Simulation summary

formula & system & method & remark & calculated band gap of the slab (before the kick) [eV] \\
\hline
In0.5Ga0.5As(110) surface without adsorbates & recoil ejection of In from the surface, velocity given to the In atom at 50° from the outward normal, random unshadowed azimuth, In-As bonds to the surface: 3, 0.71 Å beneath the highest atom, 1.46 nm² cell, T = 0 K & DFT-r2SCAN & on a coarse k-mesh that may miss the band edges & 1.65 \\